Zr3PdAu2Zn3 (space group #189), (10-10) slab, thickness t = 19.3 Å / vdW-DF3-opt1 (remark: doubtful: it includes the strain energy of another functional's geometry) / surface energy 2.0 J/m2
Ni6ZnGa8 (space group R-3), (10-11) surface, 11.1 Å film / N12 (remark: doubtful: it includes the strain energy of another functional's geometry) / surface energy 1.7 J/m2
CaGa2SiN4 (space group #121), (100) slab, thickness t = 9.8 Å / HISS+SOC (remark: doubtful: it includes the strain energy of another functional's geometry) / surface energy 2.5 J/m2
TaRh (space group #10), (001) slab, thickness t = 4.5 Å / PET-MAD-S 1.6 (machine-learned potential) / surface energy 2.2 J/m2
La2NiSn4 (space group #38), (110) slab, thickness t = 4.8 Å / PET-OMat-S (machine-learned potential) / surface energy 0.8 J/m2
La2SbSe (space group #166), (11-20) slab, thickness t = 6.6 Å / r2SCAN+SOC (remark: doubtful: it includes the strain energy of another functional's geometry) / surface energy 1.0 J/m2
Ta2Al3 (space group #43), (100) slab, thickness t = 6.8 Å / r2SCAN+SOC (remark: doubtful: it includes the strain energy of another functional's geometry) / surface energy 1.8 J/m2
Ba2TiS3Se (space group #71), (010) slab, thickness t = 4.9 Å / PET-OMat-S (machine-learned potential) / surface energy 0.2 J/m2
TaNiSi (space group #166), (10-11) slab, thickness t = 13.2 Å / MACE-MPA-0 (machine-learned potential) / surface energy 2.0 J/m2
IrPdZnSn (space group #119), (100) slab, thickness t = 12.4 Å / HSE06 (remark: doubtful: it includes the strain energy of another functional's geometry) / surface energy 1.2 J/m2
BaLa2Se3 (space group #164), (10-10) slab, thickness t = 11.3 Å / r2SCAN / surface energy 1.1 J/m2
Co2Pt2Ni3 (space group #12), (100) slab, thickness t = 8.0 Å / BEEF-vdW (remark: doubtful: it includes the strain energy of another functional's geometry) / surface energy 2.3 J/m2
AlB2 (space group #191), (10-11) slab, thickness t = 6.1 Å / optB88-vdW (remark: doubtful: it includes the strain energy of another functional's geometry) / surface energy 1.8 J/m2
Rb2TeSe2 (space group #36), (110) slab, thickness t = 19.0 Å / HSE06 / surface energy 0.1 J/m2
ZrWO4 (space group #141), (110) slab, thickness t = 3.5 Å / PET-OMAD-S (machine-learned potential) / surface energy 1.0 J/m2
Sr2AlGeP (space group P21/m), (010) surface, 16.9 Å film / PBEsol / surface energy 0.9 J/m2